GGA-PBE gives the (1 0 0) face of tetragonal hafnium dioxide (HfO2) (P42/nmc, no. 137) (d_slab = 8.9 Å) an electron affinity of 1.78 eV. Measurements on HfO2 (phase not stated) find an electron affinity of 2.7 eV.
GGA-PBEsol gives tetragonal RhCuAl2 (P4/mmm, no. 123) a density of states within about 0.2 eV of the Fermi level of 0.296 states/eV per atom and a mean Fermi velocity of 7.136 10⁵ m/s.
GGA-PBE gives silicon on the gallium site in trigonal CdGa2 (P-3m1, no. 164) (1 out of 18) a lattice constant a of 3.098 Å, a lattice constant c of 7.284 Å, a mean distance from the doped site to its 12 nearest neighbours of 3.026 Å and a change in volume per atom of -0.757 %.
r2SCAN+D3(BJ) gives tin on the indium site in tetragonal YSc2InN4 (I-4m2, no. 119) (doped at 1 in 5, biaxially strained by -0.75% in the (001) plane) a substitution energy of 1.12 eV.
r²SCAN gives cubic ordered Si0.5Sn0.5 (F-43m, no. 216) a volume of 27.2 Å³/atom.
TPSS gives a neutral Ir vacancy in Nb3Ir (Pm-3n) (32-atom cell) a density of states within about 0.4 eV of the Fermi level of 0.854 states/eV per atom.
PBE+D3(BJ) gives cinnabar mercuric telluride a calculated widest gap near the Fermi level of 0.622 eV and a calculated gap between filled and empty levels of 0.622 eV. When HgTe (F-43m) is measured, the band gap is 0.0 eV (300 K).
r²SCAN gives a neutral germanium-site vacancy in orthorhombic ordered PtGe0.5Si0.5 (Pmma, no. 51) (calculated in a cell of 32 atoms) a density of states within about 0.4 eV of the Fermi level of 0.187 states/eV per atom.
HSEsol gives the (010) surface of SnGe4Te5 (Cm) (8.4 Å film) a calculated smallest direct gap of 1.059 eV.
HSE06@PBE predicts that a rhombohedral GaAlAsSb(11-20) slab (R3m, no. 160) (d_slab = 8.4 Å) has an electron affinity of 3.76 eV.
rigid-ion Morse (force field) predicts that Sr4ZrSn3O12 (P4/m) has a volume of 13.6 Å³/atom.
rSCAN predicts that a neutral aluminum-site vacancy (site 2 of 2) in rhombohedral Al2B3N5 (R3m, no. 160) (calculated in a cell of 40 atoms) (remark: doubtful: the moment doesn't fit the electron count, so bands are partly filled on this k-mesh) has a net spin moment of the cell of 1.25 μB and a largest spin moment on one atom of 0.304 μB.
DFT-LDA predicts that a B27 titanium monosilicide(1 0 0) slab (d_slab = 12.9 Å) has a work function of 2.87 eV.
mBJ predicts that a neutral selenium-site vacancy (site 3 of 5) in trigonal Cd4Zn2SSe5 (P3m1, no. 156) (calculated in a cell of 36 atoms) has a calculated widest gap near the Fermi level of 2.065 eV and a calculated gap between filled and empty levels of 2.065 eV.
DFT-LDA gives the (100) surface of LaCuOS (P4/nmm) (7.9 Å film) an electron affinity of 2.51 eV.
GGA-PBE gives an orthorhombic Hg2ZnTe3(0 1 0) slab (Imm2, no. 44) (d_slab = 6.9 Å) an electron affinity of 4.06 eV.
GGA-PBEsol predicts that an orthorhombic LiNb2O5(0 1 0) slab (Pmmn, no. 59) (d_slab = 6.1 Å) has a work function of 3.10 eV.
GGA-PBE gives a β-magnesium diphosphate(1 1 0) slab (d_slab = 10.0 Å) (remark: doubtful: it includes the strain energy of another functional's geometry) a surface energy of 0.39 J/m2.
DFT-LDA predicts that indium on the silicon site in tetragonal La3Si2 (P4/mbm, no. 127) (1 out of 12) has a substitution energy of 0.72 eV.
r2SCAN+rVV10 predicts that a cubic NbCoPb(1 1 0) slab (F-43m, no. 216) (d_slab = 10.6 Å) (remark: doubtful: it includes the strain energy of another functional's geometry) has a surface energy of 2.21 J/m2.
GGA-PBEsol predicts that carbon on the nitrogen site (next to 1 Mo and 3 W) in trigonal ordered W0.5Mo0.5N (P3m1, no. 156) (1 out of 18) has a lattice constant a of 2.922 Å, a lattice constant c of 6.266 Å, a mean distance from the doped site to its 4 nearest neighbours of 2.037 Å and a change in volume per atom of 0.471 %.
PET-OMAD-S (machine-learned potential) gives the (11-20) surface of TaNbP2 (P-6m2) (6.6 Å film) a surface energy of 2.48 J/m2.
GGA-PBEsol gives silicon on the boron site (next to 2 N) in monoclinic B4N3P (Cm, no. 8) (1 out of 16) a calculated widest gap near the Fermi level of 0.205 eV and a calculated gap between filled and empty levels of 0.000 eV.
r²SCAN predicts that the (010) surface of ThReB4 (Cmmm) (14.3 Å film) has a calculated band gap of 0.00 eV.
GGA-PBEsol gives neutral interstitial oxygen in tetragonal In2GaPAs2 (P-4m2, no. 115) (pure-element reservoirs, 24-atom supercell) a formation energy of -1.83 eV.
PET-OMat-S (machine-learned potential) gives monoclinic Ir3Te5Se (Cm, no. 8) a bulk modulus of 85 GPa.
r²SCAN gives a neutral Cu vacancy in IrCuAl2 (Cmme) (32-atom cell) a density of states within about 0.4 eV of the Fermi level of 0.077 states/eV per atom.
r²SCAN predicts that cubic Mg3Sb2P4 (P-43m, no. 215) has a density of states within about 0.4 eV of the Fermi level of 0.227 states/eV per atom.
GGA-PBEsol predicts that Mg3STe2 (C2/m) (remark: doubtful) has a mean electron effective mass of 0.25 m_e.
HSE06@PBE predicts that the (11-20) face of rhombohedral sodium yttrium oxide (NaYO2) (R-3m, no. 166) (d_slab = 3.4 Å) has an ionization energy of 5.57 eV.
GGA-PBE predicts that the (0 0 1) face of cubic manganese ditelluride (MnTe2) (Fd-3m, no. 227) (d_slab = 8.2 Å) has a mean distance to the nearest neighbour of 2.639 Å, a distance between the film's outermost nuclei of 5.492 Å and a shortest distance between two atoms of 2.601 Å.
PBE+D3(BJ) predicts that a tetragonal BaZnAsF(1 0 0) slab (P4/nmm, no. 129) (d_slab = 4.2 Å) has a calculated band gap of 1.05 eV.